Formula & Symmetry & Theory & Remark & E$_f$ [eV atom⁻¹] \\
\hline
SrCaSn2TeS3 & Pm & MS-B86bl & - & -1.09 \\
Mg$_2$SnGeP$_4$ & I-4, No. 82 & SCAN+rVV10 & - & -0.37 \\
YSc$_5$Se$_3$S$_3$ & Cm, No. 8 & PET-OMat-S (machine-learned potential) & - & -1.77 \\
YHf$_2$N$_3$ & I4/mmm, No. 139 & HSE06 & - & -1.76 \\
LiTiPtTl & F-43m, No. 216 & MACE-MPA-0 (machine-learned potential) & - & -0.44 \\
Nb2TiAu2 & I4/mmm & r²SCAN-L & - & -0.10 \\
Ta$_3$W$_2$ & I4/mmm, No. 139 & revTPSS & doubtful: it includes the strain energy of another functional's geometry & -0.07 \\
Fe$_2$CoGe & F-43m, No. 216 & PBEsol & - & -0.20 \\